Calculated properties

Ta-doped cubic SrTiO3 (Pm-3m) with 3.7% of the Ti sites substituted (6.2×10²⁰ cm⁻³), periodic array of neutral dopants, at the undoped r2SCAN lattice, no spin-orbit coupling; TASK on r2SCAN geometries (remark: not checked against measurements; forms that distort the whole host were lower); doping-induced valence band edge shift (aligned at the host cores): -0.049 eV; spectral weight retained by the valence band edge: 100 %; VBM weight on Ta: 0.0 %; EC(doped) − EC(undoped) with the host cores aligned: 0.037 eV; unfolded spectral weight of the conduction band minimum: 99 %; Ta contribution to the conduction band minimum: 2.0 %
Si (Fd-3m) doped with 1.56 at.% substitutional O (7.7×10²⁰ cm⁻³), periodic array of neutral dopants, at the undoped r2SCAN lattice, site symmetry mm2, no spin-orbit coupling; HSE06 on r2SCAN geometries (remark: not checked against measurements); doping-induced valence band edge shift (aligned at the host cores): -0.078 eV; spectral weight retained by the valence band edge: 83 %; VBM weight on O: 1.1 %; EC(doped) − EC(undoped) with the host cores aligned: 0.026 eV; unfolded spectral weight of the conduction band minimum: 86 %; O contribution to the conduction band minimum: 1.0 %
Si3Ge (P-4m2) with Ti on 2.08% of the Si sites (7.5×10²⁰ cm⁻³), ordered alloy, periodic array of neutral dopants, site beside 2 Si and 2 Ge, at the undoped r2SCAN lattice, no spin-orbit coupling; HSE06 on r2SCAN geometries (remark: not checked against measurements); doping-induced valence band edge shift (aligned at the host cores): -0.117 eV; spectral weight retained by the valence band edge: 91 %; VBM weight on Ti: 11 %; EC(doped) − EC(undoped) with the host cores aligned: 0.054 eV; unfolded spectral weight of the conduction band minimum: 89 %; Ti contribution to the conduction band minimum: 1.7 %
niobium-doped GeO2 in the rutile (P42/mnm) structure (Nb on 6.25% of Ge sites, 2.2×10²¹ Nb atoms per cm³), periodic array of neutral dopants, at the undoped r2SCAN lattice, no spin-orbit coupling; r²SCAN (remark: not checked against measurements); doping-induced valence band edge shift (aligned at the host cores): -0.034 eV; spectral weight retained by the valence band edge: 99 %; VBM weight on Nb: 0.1 %; exchange splitting of the valence band maximum (minority minus majority spin): -0.002 eV; EC(doped) − EC(undoped) with the host cores aligned: 0.299 eV; unfolded spectral weight of the conduction band minimum: 89 %
2H-MoSe2:F (P63/mmc, [F] = 3.2×10²⁰ cm⁻³, 1% of Se sites), bulk layered crystal, periodic array of neutral dopants, at the undoped r2SCAN+rVV10 lattice, site symmetry m, no spin-orbit coupling; LAK on r2SCAN+rVV10 geometries (remark: not checked against measurements; another form is close in energy, and other methods may prefer it); doping-induced valence band edge shift (aligned at the host cores): -0.003 eV; spectral weight retained by the valence band edge: 99 %; VBM weight on F: 0.1 %; exchange splitting of the valence band maximum (minority minus majority spin): 0.009 eV; EC(doped) − EC(undoped) with the host cores aligned: -0.001 eV; unfolded spectral weight of the conduction band minimum: 90 %
R3m-phase InGaZnO4 doped on the Ga site at Te/(Te + Ga) = 11.1 at.% (1.4×10²¹ Te atoms/cm³), crystal with Ga and Zn in separate layers, periodic array of neutral dopants, at the undoped r2SCAN lattice, site symmetry m, no spin-orbit coupling; LAK on r2SCAN geometries (remark: not checked against measurements; another form is close in energy, and other methods may prefer it); doping-induced valence band edge shift (aligned at the host cores): 0.006 eV; spectral weight retained by the valence band edge: 90 %; VBM weight on Te: 0.4 %; exchange splitting of the valence band maximum (minority minus majority spin): 0.010 eV
Si (Fd-3m) doped with 1.56 at.% substitutional Ti (7.7×10²⁰ cm⁻³), periodic array of neutral dopants, at the undoped r2SCAN lattice, no spin-orbit coupling; HSE06 on r2SCAN geometries (remark: not checked against measurements); doping-induced valence band edge shift (aligned at the host cores): -0.102 eV; spectral weight retained by the valence band edge: 92 %; VBM weight on Ti: 11 %; EC(doped) − EC(undoped) with the host cores aligned: -0.061 eV; unfolded spectral weight of the conduction band minimum: 78 %; Ti contribution to the conduction band minimum: 28 %
AlSb (F-43m) with C on 6.25% of the Al sites (1.1×10²¹ cm⁻³), periodic array of neutral dopants, at the undoped r2SCAN+rVV10 lattice, no spin-orbit coupling; TASK on r2SCAN geometries (remark: not checked against measurements); doping-induced valence band edge shift (aligned at the host cores): 0.037 eV; spectral weight retained by the valence band edge: 95 %; VBM weight on C: 1.2 %; exchange splitting of the valence band maximum (minority minus majority spin): 0.032 eV; EC(doped) − EC(undoped) with the host cores aligned: -0.045 eV; unfolded spectral weight of the conduction band minimum: 74 %